Simulation summary

| Compound | Case | Functional | Remark | Energy of the saddle point relative to the starting site (without zero-point energy) [eV] |
|---|---|---|---|---|
| out-diffusion of oxygen at the (100) face of copper | weakest-bound of 3 O adatoms per supercell (5.1 atoms/nm²), from its preferred site 2.15 to 4.3 Å below the surface to its preferred subsurface site in the top 2.15 Å, others still adsorbed | rev-vdW-DF2 | not checked against measurements; not the effective barrier, as the route passes a lower minimum that would trap the atom | 0.29 |
| inward migration of fluorine at the Si/Ti-terminated (210) surface of TiSi | axes b < c < a, the most weakly bound atom of an adsorbed layer of 10.3 F atoms/nm² (10 per cell), with the others left on the surface, from its most stable site up to 2.15 Å deep to that 2.15 to 4.3 Å deep | RPBE on rescaled rev-vdW-DF2 geometries | not checked against measurements; metastable, as a structure with a displaced host atom lies over 1 eV lower; not the effective barrier, as the route passes a lower minimum that would trap the atom | 0.69 |
| outward migration of atomic chlorine at the aluminum-terminated (110) surface of Al3Ta | Cl coverage 1.4 nm⁻², outward, lowest-energy site at 2.15–5 Å depth → lowest-energy surface site | r²SCAN+rVV10 on rescaled rev-vdW-DF2 geometries | not checked against measurements; metastable, as a structure with a displaced host atom lies over 1 eV lower; the saddle leads to a state with a displaced host atom; not the effective barrier, as the route passes a lower minimum that would trap the atom | 0.15 |
| out-diffusion of silicon at the (110) face of tantalum | Si coverage 1.6 nm⁻², outward, lowest-energy site at 2.15–4.3 Å depth → lowest-energy surface site | r²SCAN+rVV10 on rescaled rev-vdW-DF2 geometries | not checked against measurements; metastable, as a structure with a displaced host atom lies over 1 eV lower; the saddle leads to a state with a displaced host atom; not the effective barrier, as the route passes a lower minimum that would trap the atom | 1.19 |
| O diffusion into the Si-terminated IrSi(011) surface | cell convention b < a < c, the least tightly bound atom in a 5.1 O/nm² overlayer (4 per cell), the others kept adsorbed, most stable site with d ≤ 2.15 Å → most stable site with 2.15 Å ≤ d ≤ 4.3 Å, d the depth | RPBE on rescaled rev-vdW-DF2 geometries | not checked against measurements; the layer reconstructs the surface, and other reconstructions may be lower; a whole plane shifted sideways, so it may depend on the slab's size; metastable, as a structure with another adatom moved lies lower; the saddle leads to a state with a displaced host atom; the saddle leads to a state with another adatom moved; not the effective barrier, as the route passes a lower minimum that would trap the atom | 1.47 |
| H diffusion into the Si-terminated Mo3Si(110) surface | 1.5 × 10¹⁴ H atoms/cm², migration from the most favorable site no deeper than 2.15 Å to the most favorable one 2.15–4.3 Å deep | RPBE on rescaled rev-vdW-DF2 geometries | not checked against measurements; not the effective barrier, as the route passes a lower minimum that would trap the atom | 0.60 |
| O diffusion from a deeper to a shallower site at Al/Co-terminated CoAl(110) | weakest-bound of 3 O adatoms per supercell (4.4 atoms/nm²), from its preferred site 2.15 to 4.3 Å below the surface to its preferred subsurface site in the top 2.15 Å, others still adsorbed | RPBE on rescaled rev-vdW-DF2 geometries | not checked against measurements; magnetic, but relaxed without spin; not the effective barrier, as the route passes a lower minimum that would trap the atom | 0.08 |
| outward F diffusion at the mixed Ru/Si-terminated (110) surface of CsCl-type RuSi | weakest-bound of 7 F adatoms per supercell (9.6 atoms/nm²), from its preferred site 2.15 to 4.3 Å below the surface to its preferred subsurface site in the top 2.15 Å, others still adsorbed | rev-vdW-DF2 | not checked against measurements; the saddle leads to a state with a displaced host atom; not the effective barrier, as the route passes a lower minimum that would trap the atom | 0.31 |